a free-standing (100) film of 3 cation layers cut from tetragonal (P42/nmc) Hf0.5Zr0.5O2, indexed on a 3.6 × 3.6 × 5.2 Å cell, Hf and Zr in alternate planes, bare by HSE06 on r²SCAN+rVV10 geometries (remark: not checked against measurements) -> bulk energy of the parent phase with respect to monoclinic P21/c bulk 124.3 meV per cation
slab model of the orthorhombic Pca21 HfO2 (111) surface (free-standing, 6 cation layers), polar axis c, bare by r²SCAN+rVV10 (remark: not checked against measurements) -> bulk energy of the parent phase with respect to monoclinic P21/c bulk 44.8 meV per cation, electron potential energy in vacuum outside the positive polar surface minus that outside the negative one -2.71 eV
slab model of the orthorhombic Pca21 ZrO2 (001) surface (free-standing, 6 cation layers), polar axis c, with 1 × (O added as a peroxide) on each face per 27 Å² cell, faces named by its polarization as cut by HSE06 on r²SCAN+rVV10 geometries (remark: not checked against measurements) -> bulk energy of the parent phase with respect to monoclinic P21/c bulk 62.7 meV per cation